Calculated properties

formula  symmetry  functional  result
CoAgSn4  P4/mmm  PBEsol  minimum optical phonon frequency ω_min at the Γ point (imaginary modes negative) 56.75 1/cm
RbZnInBr6  P312  PBEsol  minimum optical phonon frequency ω_min at the Γ point (imaginary modes negative) 42.70 1/cm; average ε∞ 3.394; long-wavelength index of refraction (isotropic average) 1.842; double refraction (ne − no) -0.211